The Ru$_{i}$ defect in cubic BN [F-43m, #216] was studied in r²SCAN, where its closest ruthenium–boron distance, charge state +2 equals 1.90 Å, its closest ruthenium–boron distance, charge state +1 equals 1.92 Å, its closest ruthenium–boron distance, charge state 0 equals 1.93 Å, its closest ruthenium–nitrogen distance, charge state -1 equals 1.80 Å and its closest ruthenium–nitrogen distance, charge state -2 equals 1.81 Å.